Simulation summary

Crystal	Symmetry	Case	Theory	E_surf [J/m2]
Sn₃Pd₂RhY₂La	Amm2	(010) surface, film thickness 19.4 Å	DFT (r2SCAN)	1.27